Computed values

[PET-OMAD-S (machine-learned potential)] AgTi₇ (Fm-3m): cell volume per atom = 16.5 Å³/atom
[DFT-LDA] HfTi₂Cr₂N₅ (R3m): DOS within ~0.2 eV of EF = 0.434 states/eV per atom, degree of spin polarisation around EF = 1.77 %, maximum atom-resolved spin moment = 2.208 μB